Simulation summary

crystal, space group, system, expt., functional, theoretical band gap [eV]
FeO₂Sr, Cmcm, -, -, r2SCAN+rVV10, 0.37
GeSiY, P6/mmm, superlattice with a 3 + 3 repeat, -, HSE12s, 0.00
Cd₂Mg₂S₄SeTeZn₂, Cm, superlattice with a 1 + 1 repeat, -, HSE03, 1.58
GeO₄Ti, P2₁, superlattice with a 2 + 2 repeat, -, DD-r2SCANH, 7.64
AuCl₄K, C2/c, -, -, DFT-PBEsol, 1.95
ordered Sr₀.₅Ca₀.₅O, R3̄m, superlattice with a 1 + 1 repeat, -, DFT-HSE06, 4.94
ordered Ba₀.₅Sr₀.₅C₂, C2/m, superlattice with a 2 + 2 repeat, -, DFT-HSE06, 3.47
BiMnNi₆, Fm3̄m, superlattice with a 1 + 1 repeat, -, HISS, 0.00
Ga₂MgTi₂Zn, P6̄m2, superlattice with a 1 + 1 repeat, -, HSEsol, 0.00
AgLuTe₂, P3̄m1, -, -, B1WC, 1.41
GeMoSiTaTi₂, P4mm, superlattice with a 1 + 1 repeat, -, DFT-HSE06, 0.00
Mo₃Nb₂Ta₄W₃, R3̄m, superlattice with a 2 + 2 repeat, -, MVS, 0.00
rock-salt InP, Fm-3m, -, "InP (phase not stated): band gap 1.35 eV (direct, approximate)", SOGGA, 0.00
NiO, P4₂/mmc, -, "NiO (NaCl type, Fm-3m): band gap 4.0 eV", HSEsol, 2.17
MgMnMo2O8, P2, 1 + 1 superlattice, -, r2SCAN0, 2.95
hcp Al, P6₃/mmc, -, "Al (Fm-3m): band gap 0 eV (a metal, no gap)", HISS, 0.00
AgAl, P3̄m1, superlattice with a 2 + 2 repeat, -, DFT-HSE06, 0.00
AlB2, P6/mmm, -, -, DFT-HSE06, 0.00
Ca₂H₆Mg, P3̄m1, -, -, DFT-HSE06, 2.96
CoCu₂Ni, Imm2, -, -, DFT-r2SCAN, 0.00
GaTeSiAs, -, "sheet, two layers, turned 180°, Te over As", -, HSE06+D3, 1.48
FeScW, Imma, -, -, DFT-r2SCAN, 0.00
PRuS, P2₁/c, -, -, DFT-PBEsol, 0.66
Au₄FeNi₂Ru, P4mm, superlattice with a 1 + 1 repeat, -, DFT-PBEsol, 0.00